Simulation summary

As measured, Au (Fm-3m) has a mean surface energy of 1.41 J/m² (near melting point). When a (0001)-oriented surface of Au (gold) in No. 166 (4.8 Å film) is calculated with PET-MAD-S 1.6 (machine-learned potential), the surface energy is 0.76 J/m². When a (1 1 0)-oriented AlNiSc2 surface in No. 123 (4.5 Å film) is calculated with DFT-HSE06 (remark: doubtful: it includes the strain energy of another functional's geometry), the surface energy is 1.44 J/m². When a (11-20)-oriented β-strontium carbodiimide surface (5.9 Å film) is calculated with DFT-PBEsol, the surface energy is 0.64 J/m². We ran DFT-r2SCAN on a (0001)-oriented CoRu2 surface in No. 164 (6.3 Å film) (remark: doubtful) and found that its surface energy is 2.61 J/m². We ran DFT-r2SCAN on a (0 0 1)-oriented NbSr2N3 surface in No. 15 (12.5 Å film) and found that its surface energy is 0.96 J/m². We ran vdW-DF3-opt2 on a (1 0 0)-oriented trirutile zinc tantalate surface (9.5 Å film) (remark: doubtful: it includes the strain energy of another functional's geometry) and found that its surface energy is 1.17 J/m². When a (11-20)-oriented Al2AgAu2Mg surface in No. 164 (9.0 Å film) is calculated with PET-MAD-S 1.6 (machine-learned potential), the surface energy is 0.99 J/m². When a (11-20)-oriented Ni4LaCaGe2 surface in No. 187 (6.1 Å film) is calculated with HSEsol (remark: doubtful: it includes the strain energy of another functional's geometry), the surface energy is 1.50 J/m². When a (1 0 0)-oriented UPAs surface in No. 129 (9.5 Å film) is calculated with MACE-MPA-0 (machine-learned potential), the surface energy is 1.43 J/m². When a (0 1 0)-oriented La6P5S surface in No. 12 (18.9 Å film) is calculated with optB88-vdW (remark: doubtful: it includes the strain energy of another functional's geometry), the surface energy is 1.53 J/m². When a (0 0 1)-oriented CrB-type manganese monoboride surface (8.8 Å film) is calculated with DFT (LDA) (remark: doubtful: it includes the strain energy of another functional's geometry), the surface energy is 3.75 J/m². We ran optB88-vdW on a (1 1 0)-oriented ZnAuGe surface in No. 216 (8.6 Å film) (remark: doubtful: it includes the strain energy of another functional's geometry) and found that its surface energy is 1.04 J/m². When a (1 1 0)-oriented Mo3W5 surface in No. 123 (8.9 Å film) is calculated with DFT-PBEsol, the surface energy is 3.42 J/m². We ran DFT-r2SCAN on a (10-10)-oriented Co5Fe surface in No. 189 (7.4 Å film) (remark: doubtful: it includes the strain energy of another functional's geometry) and found that its surface energy is 2.35 J/m². When a (1 1 0)-oriented Fe4Mn3 surface in No. 12 (3.8 Å film) is calculated with DFT-r2SCAN (remark: doubtful: it includes the strain energy of another functional's geometry), the surface energy is 2.91 J/m². We ran DFT-r2SCAN on a (1 1 1)-oriented vacancy-ordered double perovskite cesium hexabromohafnate surface in No. 225 (12.4 Å film) and found that its surface energy is 0.08 J/m².